DFT results

crystal  symmetry  functional  result
intermetallic LaRhGa5  P4/mmm, #123  r²SCAN  shortest Rh–Ga bond length 2.56 angstrom; shortest La–Ga bond length 3.11 angstrom
intermetallic CaNi4Zn  F-43m, #216  r²SCAN  nearest-neighbour Ni–Ni distance 2.40 angstrom; shortest Ca–Ni bond length 2.84 angstrom; shortest Ni–Zn bond length 2.84 angstrom
intermetallic Ba2Rh3PtSn4  P-4m2, #115  r²SCAN  shortest Pt–Sn bond length 2.69 angstrom; shortest Rh–Sn bond length 2.69 angstrom; shortest Ba–Rh bond length 3.51 angstrom
barium silver gold nitride Ba6AgAu2N  R3, #146  r²SCAN  shortest Ba–N bond length 2.78 angstrom; shortest Ba–Au bond length 3.26 angstrom; shortest Ba–Ag bond length 3.42 angstrom
francium silver sulfide Fr4Ag6S5  P31m, #157  r²SCAN+rVV10  shortest Ag–S bond length 2.36 angstrom; shortest Fr–S bond length 3.51 angstrom
lutetium manganese indium selenide LuMnInSe3  Cmcm, #63  r²SCAN+rVV10  shortest Mn–Se bond length 2.47 angstrom; shortest Lu–Se bond length 2.81 angstrom; shortest In–Se bond length 3.27 angstrom
YPd8Ag2  C2/m  r²SCAN  nearest-neighbour Pd–Pd distance 2.78 angstrom; shortest Pd–Ag bond length 2.80 angstrom; shortest Y–Pd bond length 2.85 angstrom
calcium nickel rhodium phosphide CaNiRhP2  I4/mmm, #139  r²SCAN  shortest Ni–P bond length 2.25 angstrom; shortest Rh–P bond length 2.44 angstrom; shortest Ca–P bond length 3.00 angstrom